Task: estimate the DFT (PBE) result for Mo<sub>3</sub>Ti (space group Pm-3n, cubic).
Answer: bulk modulus B 213 GPa

Task: estimate the PET-OMat-S (machine-learned potential) result for NaCl-type molybdenum mononitride (remark: doubtful: the cell is unstable against strain in DFT).
Answer: bulk modulus B 301 GPa
In the lab, MoN (δ, hexagonal) shows a bulk modulus of 345 GPa.

Task: estimate the DFT (PBEsol) result for Na<sub>2</sub>Be<sub>3</sub>S<sub>4</sub> (space group P-6m2, hexagonal).
Answer: bulk modulus B 38 GPa

Q: What does DFT (PBE) give for rutile tin dioxide?
A: The bulk modulus B is 171 GPa.
As measured, SnO2 (P42/mnm) has a bulk modulus of 205 GPa.

Q: What does vdW-DF-cx give for OsSnSe (space group Pmn2<sub>1</sub>, orthorhombic)?
A: The bulk modulus B is 129 GPa.

Q: What does PET-OMAD-S+D3(BJ) (machine-learned potential) give for ordered Ga<sub>0.75</sub>Al<sub>0.25</sub>N (space group P3m1, trigonal)?
A: The bulk modulus B is 193 GPa.

Task: estimate the MACE-MPA-0 (machine-learned potential) result for MnPdF<sub>4</sub> (space group Cmmm, orthorhombic).
Answer: bulk modulus B 87 GPa

Task: estimate the SevenNet-0 (machine-learned potential) result for BaSrTiZrO<sub>6</sub> (space group Pmmm, orthorhombic).
Answer: bulk modulus B 160 GPa

Task: estimate the SevenNet-l3i5 (machine-learned potential) result for InGa<sub>3</sub>Al<sub>2</sub>N<sub>6</sub> (space group Pm, monoclinic).
Answer: bulk modulus B 163 GPa

Task: estimate the PET-OMat-S (machine-learned potential) result for ScGaAl<sub>2</sub>N<sub>4</sub> (space group P-42m, tetragonal).
Answer: bulk modulus B 166 GPa

Q: What does DFT (PBEsol) give for PtMn3 (space group Pm-3m) (on the lattice of PtNi3)?
A: The bulk modulus B is 283 GPa.

Q: What does GFN1-xTB (tight binding) give for ordered In<sub>0.625</sub>Ga<sub>0.375</sub>N (space group P-4, tetragonal)?
A: The bulk modulus B is 85 GPa.